{"compound": "rhombohedral Ba2La2CoTe2O12", "space_group": "R-3, #148", "method": "r2SCAN+U", "mean Bader basin volume (Ba) [Å³]": 22.5, "mean Bader basin volume (La) [Å³]": 17.5, "mean Bader basin volume (Co) [Å³]": 9.2, "mean Bader basin volume (Te) [Å³]": 8.5, "mean Bader basin volume (O) [Å³]": 13.0}
{"compound": "monoclinic cesium rubidium hafnium bromide CsRb2HfBr8", "space_group": "P2/m, #10", "method": "r2SCAN+rVV10", "formation energy [eV/atom]": -1.7}
{"compound": "Sc6FeSn2", "space_group": "P-62m", "method": "r2SCAN", "mean interband ε2 from 800 to 2500 nm": 35}
{"compound": "rhombohedral CsRu(NH3)6(ClO4)2Cl2", "space_group": "R-3, #148", "method": "r2SCAN+rVV10", "quadrupole coupling size (Ru) [MHz]": 255, "highest NQR line (Ru) [MHz]": 76.6, "field gradient Vzz (N) [×10²¹ V/m²]": -3.54, "field gradient's asymmetry (N)": 0.07, "quadrupole coupling size (N) [MHz]": 1.75, "highest NQR line (N) [MHz]": 1.34}